When antifluorite diberyllium boride in Fm-3m is calculated with vdW-DF2, the ΔH<sub>f</sub> is 0.00 eV per atom. As measured, it has a formation enthalpy of -16.7 kcal/mol (298 K).
We ran r²SCAN0 on EuO in Fm-3m and found that its ΔH<sub>f</sub> is -2.93 eV per atom. As measured, it has a formation enthalpy of -592 kJ/mol (298 K).
When hexagonal YCo<sub>3</sub>B<sub>2</sub> (yttrium cobalt boride) in P6/mmm is calculated with rVV10, the ΔH<sub>f</sub> is -0.45 eV per atom.
When Pb4FeSb6S14 in P21/c is calculated with HSE06, corrected for spin-orbit coupling, the ΔH<sub>f</sub> is -0.36 eV per atom.
When parawollastonite-type cadmium metasilicate is calculated with vdW-DF2, the ΔH<sub>f</sub> is -2.29 eV per atom. Experimentally, it has a formation enthalpy of -1189 kJ/mol (monoclinic, 298 K).
When CeCu2Si2 in I4/mmm is calculated with RPBE, the ΔH<sub>f</sub> is -0.57 eV per atom.
We ran HSE06+D3 on orthorhombic intermetallic LaNi in Cmcm and found that its ΔH<sub>f</sub> is -0.32 eV per atom. When it is measured, the formation enthalpy is -49.6 kJ/mol (CrB type).
When bertrandite Be<sub>4</sub>Si<sub>2</sub>O<sub>7</sub>(OH)<sub>2</sub> is calculated with r²SCAN+D4, the ΔH<sub>f</sub> is -2.71 eV per atom.
We ran HSE06, corrected for spin-orbit coupling on half-Heusler TiNiSb and found that its ΔH<sub>f</sub> is -0.61 eV per atom.
We ran HSE06+D3 on tetragonal SrFe<sub>2</sub>As<sub>2</sub> (Sr-122) in I4/mmm and found that its ΔH<sub>f</sub> is -0.73 eV per atom.
When orthorhombic LuSi (lutetium monosilicide) in Cmcm is calculated with revPBE, the ΔH<sub>f</sub> is -0.76 eV per atom.
When tetragonal Sm<sub>2</sub>Ti<sub>2</sub>O<sub>5</sub>S<sub>2</sub> in I4/mmm is calculated with GGA-PBE, the ΔH<sub>f</sub> is -2.90 eV per atom.